Simulation summary

supported Ru_4 cluster on bare c-TaN(100) with a distorted substrate, lowest form found, unreacted with the surface by r²SCAN+rVV10 (remark: this method missed its lab check; rests on an intact structure that is metastable against reacting with the surface; the program warned about an electronic state; the slab's magnetism may be an artefact; a soft, vacancy-free slab, unlike the real crystal) => −E_form per atom of the adsorbed cluster, relative to isolated adatoms (positive = stable) 0.53 eV, reaction energy for cluster(N) → cluster(N−1) + isolated adatom, all adsorbed 0.84 eV
3-atom Mo cluster on Si(100)-(2×1):F with one F on each dimer atom, lowest form found, including any reaction with the surface by DFT-PBEsol (remark: the same calculation in r2SCAN+rVV10 missed its lab check; an atom lies within the surface; includes the cost of raising sunken adatoms to the surface; it reacts with the surface, and a lower structure may well be missing) => −E_form per atom of the adsorbed cluster, relative to isolated adatoms (positive = stable) 0.63 eV
Zn3 cluster on W(110), lowest form found, unreacted with the surface by DFT-PBEsol (remark: the same calculation in r2SCAN+rVV10 missed its lab check) => −E_form per atom of the adsorbed cluster, relative to isolated adatoms (positive = stable) 0.15 eV, reaction energy for cluster(N) → cluster(N−1) + isolated adatom, all adsorbed 0.28 eV, E/atom above the bulk metal -0.40 eV, per-atom atomization energy of the supported cluster, to free atoms and the bare surface 1.98 eV
Ir_4/SiO2(101) (α-cristobalite, 4.9 Si-CH3 nm⁻²), lowest form found, unreacted with the surface by r²SCAN+rVV10 (remark: this method missed its lab check; rests on an intact structure that is metastable against reacting with the surface) => −E_form per atom of the adsorbed cluster, relative to isolated adatoms (positive = stable) 3.17 eV, reaction energy for cluster(N) → cluster(N−1) + isolated adatom, all adsorbed 4.51 eV, E/atom above the bulk metal 3.78 eV, per-atom atomization energy of the supported cluster, to free atoms and the bare surface 3.80 eV, reaction energy for dissociation into adsorbed fragments of 2 and 2 atoms 4.68 eV
supported Ta_5 cluster on bare TiN(100), lowest form found, unreacted with the surface by RPBE (remark: the same calculation in r2SCAN+rVV10 missed its lab check) => −E_form per atom of the adsorbed cluster, relative to isolated adatoms (positive = stable) 2.17 eV, reaction energy for cluster(N) → cluster(N−1) + isolated adatom, all adsorbed 2.29 eV, E/atom above the bulk metal 1.88 eV, per-atom atomization energy of the supported cluster, to free atoms and the bare surface 5.60 eV, reaction energy for dissociation into adsorbed fragments of 3 and 2 atoms 3.59 eV
Co6 cluster on Ta(110), lowest form found, unreacted with the surface by RPBE (remark: the same calculation in r2SCAN+rVV10 missed its lab check; its magnetic state differs between methods) => −E_form per atom of the adsorbed cluster, relative to isolated adatoms (positive = stable) -0.04 eV, reaction energy for cluster(N) → cluster(N−1) + isolated adatom, all adsorbed -0.02 eV, E/atom above the bulk metal 0.02 eV, per-atom atomization energy of the supported cluster, to free atoms and the bare surface 4.33 eV, reaction energy for dissociation into adsorbed fragments of 4 and 2 atoms 0.11 eV, reaction energy for dissociation into adsorbed fragments of 3 and 3 atoms 0.26 eV
a 5-atom W cluster on bare β-Mo2N(001), lowest form found, unreacted with the surface by DFT-PBEsol (remark: the same calculation in r2SCAN+rVV10 missed its lab check; rests on an intact structure that is metastable against reacting with the surface) => −E_form per atom of the adsorbed cluster, relative to isolated adatoms (positive = stable) 0.90 eV, reaction energy for cluster(N) → cluster(N−1) + isolated adatom, all adsorbed 1.14 eV, E/atom above the bulk metal 1.87 eV, per-atom atomization energy of the supported cluster, to free atoms and the bare surface 7.27 eV, reaction energy for dissociation into adsorbed fragments of 3 and 2 atoms 2.37 eV
Ti_2 on bare β-Mo2N-type tetragonal W2N(001), lowest form found, unreacted with the surface by DFT-PBEsol (remark: the same calculation in r2SCAN+rVV10 missed its lab check; rests on an intact structure that is metastable against reacting with the surface; the surface is metastable, as it has a lower form) => −E_form per atom of the adsorbed cluster, relative to isolated adatoms (positive = stable) 0.17 eV, reaction energy for cluster(N) → cluster(N−1) + isolated adatom, all adsorbed 0.34 eV, E/atom above the bulk metal 0.17 eV, per-atom atomization energy of the supported cluster, to free atoms and the bare surface 5.65 eV
Rh6 cluster on Mo(110), lowest form found, unreacted with the surface by RPBE (remark: the same calculation in r2SCAN+rVV10 missed its lab check) => −E_form per atom of the adsorbed cluster, relative to isolated adatoms (positive = stable) 0.11 eV, reaction energy for cluster(N) → cluster(N−1) + isolated adatom, all adsorbed 0.13 eV, E/atom above the bulk metal -0.57 eV, per-atom atomization energy of the supported cluster, to free atoms and the bare surface 5.56 eV, reaction energy for dissociation into adsorbed fragments of 4 and 2 atoms 0.33 eV, reaction energy for dissociation into adsorbed fragments of 3 and 3 atoms 0.38 eV
a 6-atom Mo cluster on bare rutile TiO2(110), lowest form found, unreacted with the surface by DFT-PBEsol (remark: the same calculation in r2SCAN+rVV10 missed its lab check; depends on the slab's thickness) => −E_form per atom of the adsorbed cluster, relative to isolated adatoms (positive = stable) 2.01 eV, reaction energy for cluster(N) → cluster(N−1) + isolated adatom, all adsorbed 1.94 eV, E/atom above the bulk metal 1.94 eV, per-atom atomization energy of the supported cluster, to free atoms and the bare surface 5.18 eV, reaction energy for dissociation into adsorbed fragments of 4 and 2 atoms 2.97 eV, reaction energy for dissociation into adsorbed fragments of 3 and 3 atoms 3.88 eV
a 5-atom Pd cluster on graphene, lowest form found, unreacted with the surface by DFT-PBEsol (remark: the same calculation in r2SCAN+rVV10 missed its lab check) => −E_form per atom of the adsorbed cluster, relative to isolated adatoms (positive = stable) 0.94 eV, reaction energy for cluster(N) → cluster(N−1) + isolated adatom, all adsorbed 1.50 eV, E/atom above the bulk metal 1.97 eV, per-atom atomization energy of the supported cluster, to free atoms and the bare surface 2.48 eV, reaction energy for dissociation into adsorbed fragments of 3 and 2 atoms 2.49 eV
a 4-atom Sn cluster on bare α-Al2O3(0001), lowest form found, unreacted with the surface by r²SCAN+rVV10 (remark: this method missed its lab check; the flat form isn't level) => −E_form per atom of the adsorbed cluster, relative to isolated adatoms (positive = stable) 1.09 eV, reaction energy for cluster(N) → cluster(N−1) + isolated adatom, all adsorbed 1.43 eV, per-atom atomization energy of the supported cluster, to free atoms and the bare surface 3.00 eV, reaction energy for dissociation into adsorbed fragments of 2 and 2 atoms 2.13 eV
a 6-atom Pt cluster on monolayer WS2, lowest form found, unreacted with the surface by HSE06+D3(BJ)//r²SCAN+rVV10 (remark: the same calculation in r2SCAN+rVV10 missed its lab check; the program warned about an electronic state) => −E_form per atom of the adsorbed cluster, relative to isolated adatoms (positive = stable) 1.06 eV, per-atom atomization energy of the supported cluster, to free atoms and the bare surface 3.78 eV, reaction energy for dissociation into adsorbed fragments of 4 and 2 atoms 2.16 eV
Ru_2 cluster supported on a MoSe2 monolayer, lowest form found, unreacted with the surface by rev-vdW-DF2 (remark: the same calculation in r2SCAN+rVV10 missed its lab check; rests on an intact structure that is metastable against reacting with the surface; a cluster changed between flat and heaped in this method; the flat form isn't level) => −E_form per atom of the adsorbed cluster, relative to isolated adatoms (positive = stable) 0.30 eV, reaction energy for cluster(N) → cluster(N−1) + isolated adatom, all adsorbed 0.60 eV, E/atom above the bulk metal 4.06 eV, per-atom atomization energy of the supported cluster, to free atoms and the bare surface 3.10 eV
5-atom Au cluster on Ru(0001), with a full layer of H in fcc hollows, lowest form found, unreacted with the surface by RPBE (remark: the same calculation in r2SCAN+rVV10 missed its lab check; rests on an intact structure that is metastable against reacting with the surface) => −E_form per atom of the adsorbed cluster, relative to isolated adatoms (positive = stable) 0.52 eV, reaction energy for cluster(N) → cluster(N−1) + isolated adatom, all adsorbed 0.33 eV, E/atom above the bulk metal 0.66 eV, per-atom atomization energy of the supported cluster, to free atoms and the bare surface 1.79 eV, reaction energy for dissociation into adsorbed fragments of 3 and 2 atoms 0.30 eV
W_4 cluster supported on a MoS2 monolayer, lowest form found, unreacted with the surface by r²SCAN+rVV10 (remark: this method missed its lab check; rests on an intact structure that is metastable against reacting with the surface) => −E_form per atom of the adsorbed cluster, relative to isolated adatoms (positive = stable) 2.69 eV, reaction energy for cluster(N) → cluster(N−1) + isolated adatom, all adsorbed 4.70 eV, E/atom above the bulk metal 3.74 eV, per-atom atomization energy of the supported cluster, to free atoms and the bare surface 4.61 eV, reaction energy for dissociation into adsorbed fragments of 2 and 2 atoms 5.26 eV
2-atom Rh cluster on chlorinated monoclinic HfO2(-111), with 2.3 terminal Cl and 6.9 bridging Cl per nm², lowest form found, including any reaction with the surface by DFT-PBEsol (remark: the same calculation in r2SCAN+rVV10 missed its lab check; may include a change of the surface itself; an atom lies within the surface; it reacts with the surface, and a lower structure may well be missing) => −E_form per atom of the adsorbed cluster, relative to isolated adatoms (positive = stable) 0.60 eV
a 2-atom Au cluster on bare MgO(100), lowest form found, unreacted with the surface by rev-vdW-DF2 (remark: the same calculation in r2SCAN+rVV10 missed its lab check) => −E_form per atom of the adsorbed cluster, relative to isolated adatoms (positive = stable) 0.95 eV, reaction energy for cluster(N) → cluster(N−1) + isolated adatom, all adsorbed 1.90 eV, E/atom above the bulk metal 1.34 eV, per-atom atomization energy of the supported cluster, to free atoms and the bare surface 2.03 eV
a 4-atom Au cluster on Pt(111), lowest form found, unreacted with the surface by DFT-PBEsol (remark: the same calculation in r2SCAN+rVV10 missed its lab check; a larger cell may hold a lower, longer shape) => −E_form per atom of the adsorbed cluster, relative to isolated adatoms (positive = stable) 0.26 eV, reaction energy for cluster(N) → cluster(N−1) + isolated adatom, all adsorbed 0.44 eV, E/atom above the bulk metal 0.25 eV, per-atom atomization energy of the supported cluster, to free atoms and the bare surface 3.48 eV, reaction energy for dissociation into adsorbed fragments of 2 and 2 atoms 0.61 eV
2-atom Ir cluster on bare hexagonal La2O3(0001), lowest form found, including any reaction with the surface by rev-vdW-DF2 (remark: the same calculation in r2SCAN+rVV10 missed its lab check; may include a change of the surface itself; it reacts with the surface, and a lower structure may well be missing) => −E_form per atom of the adsorbed cluster, relative to isolated adatoms (positive = stable) 1.15 eV, E/atom above the bulk metal 3.28 eV, per-atom atomization energy of the supported cluster, to free atoms and the bare surface 4.43 eV
supported Al_5 cluster on bare InP(110), lowest form found, unreacted with the surface by r²SCAN+rVV10 (remark: this method missed its lab check; may include a change of the surface itself; rests on an intact structure that is metastable against reacting with the surface; the flat form isn't level) => −E_form per atom of the adsorbed cluster, relative to isolated adatoms (positive = stable) 0.51 eV, reaction energy for cluster(N) → cluster(N−1) + isolated adatom, all adsorbed 0.65 eV, E/atom above the bulk metal 0.65 eV, per-atom atomization energy of the supported cluster, to free atoms and the bare surface 3.09 eV, reaction energy for dissociation into adsorbed fragments of 3 and 2 atoms 1.44 eV
Rh2 adsorbed on single-layer 1T-HfS2, lowest form found, including any reaction with the surface by DFT-PBEsol (remark: the same calculation in r2SCAN+rVV10 missed its lab check; it reacts with the surface, and a lower structure may well be missing) => −E_form per atom of the adsorbed cluster, relative to isolated adatoms (positive = stable) 0.58 eV, E/atom above the bulk metal 0.64 eV, per-atom atomization energy of the supported cluster, to free atoms and the bare surface 6.03 eV
a 5-atom Mo cluster on bare α-MoO3(010), lowest form found, unreacted with the surface by r²SCAN+rVV10 (remark: this method missed its lab check; an atom lies within the surface; a larger cell may hold a lower, longer shape) => −E_form per atom of the adsorbed cluster, relative to isolated adatoms (positive = stable) 0.11 eV, E/atom above the bulk metal 1.05 eV, per-atom atomization energy of the supported cluster, to free atoms and the bare surface 4.93 eV, reaction energy for dissociation into adsorbed fragments of 3 and 2 atoms -0.98 eV
Cu6 cluster on Ir(111), lowest form found, unreacted with the surface by RPBE (remark: the same calculation in r2SCAN+rVV10 missed its lab check) => −E_form per atom of the adsorbed cluster, relative to isolated adatoms (positive = stable) 0.21 eV, reaction energy for cluster(N) → cluster(N−1) + isolated adatom, all adsorbed 0.31 eV, E/atom above the bulk metal 0.08 eV, per-atom atomization energy of the supported cluster, to free atoms and the bare surface 2.96 eV, reaction energy for dissociation into adsorbed fragments of 4 and 2 atoms 0.52 eV, reaction energy for dissociation into adsorbed fragments of 3 and 3 atoms 0.43 eV